DFT results

Crystal, Symmetry, Case, Functional, Remark, Result
"indium and tantalum co-doped Hf0.5Zr0.5O2, monoclinic P21/c polymorph, 6.25% and 6.25% of cation sites respectively", -, "zero pressure, one Hf14Zr14In2Ta2O64 SQS", HSE06 on r2SCAN+rVV10 geometries, not checked against measurements, calculated band gap (counting any defect levels) 5.1 eV
loss of Cl⁻ from gaseous SiOCl⁻ to give SiO, -, -, ωB97M-V//ωB97X-D3(BJ), not checked against measurements, dissociation energy at 0 K 1.40 eV
clean W(110), -, "acetone adsorbed, 1.13 nm² supercell, gas pressure 10 Pa", transition-state theory on r2SCAN+rVV10, the adsorbed molecule has a nearly broken bond, "log10 of the equilibrium fractional coverage by the intact molecule, ignoring reactions (250 °C) 0.0"
gas-phase dissociative electron attachment e⁻ + HMe-amd → CH3NCCH3⁻ + NHMe, -, "parent molecule: N,N'-dimethylacetamidine", CCSD(T)//ωB97X-D3(BJ), not checked against measurements, thermochemical threshold energy at 0 K 3.24 eV
dimerized Si(100) (2×1) with a single H chemisorbed on every dimer atom, -, "recoil ejection of H from the surface, H recoil perpendicular to and away from the surface, outermost site, 1 H–Si surface bond, cell area 1.18 nm², 0 K", RPBE on r2SCAN geometries, the same calculation in r2SCAN missed its lab check on differences between elements' cohesive energies, frozen-atom removal energy (to take neutral H far away with every atom frozen) 3.35 eV
sapphire (Al2O3), -, "Sn replacing Al, charge 0, spin 1/2, about C3 symmetry, nucleus: O with 3 Al at 1.82 to 1.93 Å and 1 Sn at 2.07 Å, 2.07 Å from the atom with the most spin, mean of 3 alike", DD-PBE0 on HSE06 geometries, this charge is never the stable one, isotropic ¹⁷O hyperfine coupling a -141 MHz; axial ¹⁷O hyperfine coupling b (A∥ = a + 2b) -22.1 MHz; quadrupole coupling eQVzz/h of ¹⁷O 2.10 MHz; net spin on the atom (in its Voronoi cell) 0.134 electrons
isolated neutral P–Ta atom pair, -, lowest-energy electronic solution found, scalar-relativistic r2SCAN, -, energy of the next electron configuration found above the lowest (1.4 Å apart) 0.13 eV; energy of the next electron configuration found above the lowest (1.5 Å apart) 0.08 eV; energy of the next electron configuration found above the lowest (1.6 Å apart) 0.11 eV; energy of the next electron configuration found above the lowest (1.8 Å apart) 0.09 eV; energy of the next electron configuration found above the lowest (2 Å apart) 0.03 eV
gaseous SiH3(Me-amd)⁻, -, "doublet, anion of: (N,N'-dimethylacetamidinato)silane", ωB97X-D3(BJ), the ion is at best metastable, smallest H-Si-N angle 93 degrees; largest H-Si-N angle 163 degrees; N-Si-N angle 70 degrees
adsorbed molybdenum atom on the (310) facet of bcc molybdenum, -, bulk-truncated surface, PBEsol, the same calculation in r2SCAN missed its lab check, "migration barrier (along [001]) 1.74 eV; activation energy of diffusion, formation plus migration (along [001]) 2.12 eV; migration barrier (across [001]) 2.38 eV; activation energy of diffusion, formation plus migration (across [001]) 2.76 eV"
ferroelectric LiTaO3, "R3c, no. 161", B replacing Ta, DD-RSH-CAM, the carriers may be the host's own; a charge may not be stable, transition level above valence band (+4/+3) 1.00 eV; transition level below conduction band (+4/+3) 5.63 eV
Rh, Fm-3m, Cd on Rh's site at the intrinsic stacking fault on (111), r2SCAN, -, Bader charge of Cd (on the site nearest the fault plane) 0.46 e; distance from Cd to its nearest atom (on the site nearest the fault plane) 2.735 Å; Bader charge of Cd (far from the fault) 0.46 e; distance from Cd to its nearest atom (far from the fault) 2.733 Å; relaxation volume (far from the fault) 4.8 Å³
bcc Mo(110) / 4 atomic planes of hcp Ti(0001) / hcp Ru(0001) junction, -, "bottom layer first, near-coincidence cell with 11, 10 and 12 surface unit cells, strain no more than 3.6%, twist angles between neighbouring crystals' close-packed directions θ_1 = 0°, θ_2 = 28°", r2SCAN + Landauer transport, this method missed its lab check on sharp joins of pure metals; an idealized interface, specific resistance 2.63 fΩ m²; mean electron reflection probability (incident from the lower Mo) 74.6 %; mean electron reflection probability (incident from the upper Ru) 82.2 %; Landauer conductance per area 0.2978 ×10¹⁵ S/m²